DFT results

Formula  Space group  Method  Result
Sc6Ir5In  Immm  r²SCAN  In-site Vzz -2.55 ×10²¹ V/m²; In-site field-gradient asymmetry parameter 0.26; magnitude of the In quadrupole coupling constant 47.5 MHz; highest nuclear quadrupole resonance frequency of indium 7.88 MHz
Y2Sc3Ir2  C2/m  r²SCAN  intraband plasma frequency 2.14 eV; rms electron group velocity at EF 2.19 ×10⁵ m/s; product of electrical resistivity ρ and carrier mean free path λ 25.4 ×10⁻¹⁶ Ω m²; ωp,min 1.53 eV; Drude plasma energy (maximum over directions) 2.51 eV; resistivity–mean free path product along the best axis 18.0 ×10⁻¹⁶ Ω m²
In3SnTe4  I4/mmm  r2SCAN+rVV10  5s-projected electron count per Te site in the occupied bands 1.7; occupied Te 5s band center relative to the Fermi level -11.63 eV; 5p-projected electron count per Te site in the occupied bands 4.2; occupied Te 5p band center relative to the Fermi level -3.25 eV
GdFe6Sn6  Cmcm  r²SCAN  Fe–Fe nearest-neighbor distance 2.71 Å; shortest Fe–Sn distance 2.73 Å; shortest Gd–Sn distance 3.06 Å
La3MgCo  Pm-3m  r²SCAN  5d-projected electron count per La site in the occupied bands 2.4; occupied La 5d band center relative to the Fermi level -1.52 eV; 4f-projected electron count per La site in the occupied bands 0.2; occupied La 4f band center relative to the Fermi level -1.36 eV; 3d-projected electron count per Co site in the occupied bands 7.9; occupied Co 3d band center relative to the Fermi level -2.18 eV
Rb2Pu3O8(SeO3)2  P-1  r2SCAN+U  saturation magnetisation μ_0M_s 0.19 T
Ag2MgP2S6  C2/c  r²SCAN  mean Bader atomic volume of silver 21.9 Å^3; mean Bader atomic volume of magnesium 5.9 Å^3; mean Bader atomic volume of phosphorus 11.4 Å^3; mean Bader atomic volume of sulfur 27.4 Å^3
Cr5Ga  Cmmm  r²SCAN  real dielectric function ε1(633 nm) 8.7; imaginary part of the dielectric constant at a wavelength of 633 nm 20
Hf3Pd12Ga  P4/mmm  r²SCAN  average interband ε₂ between 800 and 2500 nm 18
GaRuO4  P21/c  HSE06  calculated E_gap 1.71 eV
ordered Hf0.5Ti0.5As0.5P0.5  P-3m1  r²SCAN  shortest Ti–P distance 2.46 Å; shortest Hf–P distance 2.55 Å; shortest Ti–As distance 2.66 Å
C16H20Cu2MgN2O22  P-1  r2SCAN+rVV10  N-site Vzz -2.28 ×10²¹ V/m²; N-site field-gradient asymmetry parameter 0.23; magnitude of the N quadrupole coupling constant 1.13 MHz; highest nuclear quadrupole resonance frequency of nitrogen 0.911 MHz; Cu-site Vzz -11.4 ×10²¹ V/m²; Cu-site field-gradient asymmetry parameter 0.35